{"compound": "Pt4MoHfSi6", "space_group": "Pm", "system": "Ge_Si center (next to 2 Hf, 2 Mo and 2 Pt), 1 in 12", "method": "OFR2", "remark": "doubtful: it includes the strain energy of another functional's geometry", "substitution energy E_sub [eV]": 0.4}
{"compound": "Ga2Al3P5", "space_group": "I-4m2", "system": "Ge substituting for P (site 1 of 3), 1 in 25", "method": "r2SCAN+rVV10", "substitution energy E_sub [eV]": 2.5}
{"compound": "WC-type ruthenium monoboride", "system": "Ag_Ru center, 1 in 18", "method": "AM05", "remark": "doubtful: it includes the strain energy of another functional's geometry", "substitution energy E_sub [eV]": 3.6}
{"compound": "KHS", "space_group": "R3m", "system": "Rb substituting for K, 1 in 12", "method": "MACE-MPA-0 (machine-learned potential)", "substitution energy E_sub [eV]": 0.0}
{"compound": "Al7P2As3Sb2", "space_group": "R3m", "system": "Si_P center (site 2 of 2), 1 in 8", "method": "r2SCAN", "substitution energy E_sub [eV]": 2.0}
{"compound": "Co4MnGe6", "space_group": "I-42m", "system": "Sn_Ge center (4-fold site), 1 in 18", "method": "r2SCAN", "substitution energy E_sub [eV]": 0.7}
{"compound": "ordered Mg3In0.5Al0.5", "space_group": "P4/mmm", "system": "Sn_Mg center (next to 4 In and 8 Mg), 1 in 24", "method": "HSE06", "substitution energy E_sub [eV]": 0.0}
{"compound": "Al3La9O2", "space_group": "P-3m1", "system": "N_O center, 1 in 4", "method": "r2SCAN", "substitution energy E_sub [eV]": 2.7}
{"compound": "Ag6SrF8", "space_group": "R-3", "system": "O_F center (7-fold site), 1 in 24", "method": "HSE06", "remark": "doubtful: it includes the strain energy of another functional's geometry", "substitution energy E_sub [eV]": 3.2}
{"compound": "Ag2Pd9Mn", "space_group": "P4/mmm", "system": "Fe_Pd center (site 1 of 4), 1 in 18", "method": "PBEsol", "substitution energy E_sub [eV]": 0.3}
{"compound": "Mo3Ti", "space_group": "Fm-3m", "system": "Sc_Ti center, 1 in 8", "method": "LDA", "remark": "doubtful: it includes the strain energy of another functional's geometry", "substitution energy E_sub [eV]": 1.0}
{"compound": "Pt2Te3", "space_group": "C2/m", "system": "Ge substituting for Pt (next to 3 Pt and 3 Te), 1 in 12", "method": "HSE06", "substitution energy E_sub [eV]": 1.5}